First-principles data

| compound | space group | method | remark | result |
|---|---|---|---|---|
| NdCuO3 | R-3c | r2SCAN+U | 4f moments left out | max. atomic moment 0.81 μB; magnetisation μ0M 0.00 T; FM stabilisation energy against the most favourable competing order -202 meV per magnetic atom |
| BaSr2As (barium strontium arsenide) | R-3m | r2SCAN+rVV10 | - | max. atomic moment 0.10 μB; magnetisation μ0M 0.06 T; abs((N_↑ − N_↓)/(N_↑ + N_↓)) at EF 68 % |